Calculated properties

We ran DFT-HSE06 on the (100) face of tetragonal Al5P2As3 (space group #119) (4.0-Å-thick slab) and found that its calculated direct band gap is 2.918 eV.